Calculated properties

Crystal  System  Functional  Remark  Difference between the highest and lowest initial-state C 1s shifts of like atoms [eV]
hydroxylated α-Al2O3(0001) termination with 15.3 μ-OH/nm²  C atom (in C9H24HfN3; bonded to 2 H, N and C; one of 3 alike) of the adsorbed product of the step O-H* + Hf(NEtMe)4 → O-Hf(NEtMe)3* + HNEtMe, at a coverage of 0.73/nm²  r2SCAN on r2SCAN+rVV10 geometries  the product may have lower forms  0.37